{"formula": "silicon carbide", "sg": "R3m", "case": "neutral Si-on-C antisite defect (SiC), +2% biaxial (111) strain, 54-atom supercell, C-rich conditions", "xc": "MACE-MPA-0+D3(BJ) (machine-learned potential)", "E_form [eV]": 4.03}